First-principles data

[r2SCAN] HfZr3Pd4Cu4In4 (space group P-43m): formation energy = -0.5 eV/atom
[PET-OMAD-S (machine-learned potential)] MgHf2Zr (110) surface (space group P4mm), thickness t = 4.4 Å: surface energy = 1.3 J/m2